Calculated properties

formula & space group & theory & lowest optical phonon at the zone centre (negative if imaginary) [cm⁻¹] \\
\hline
SSeZr & P2$_{1}$3, cubic & PBEsol & -257.6 \\
CTa & P6$_{3}$/mmc, hexagonal & r2SCAN & 175.1 \\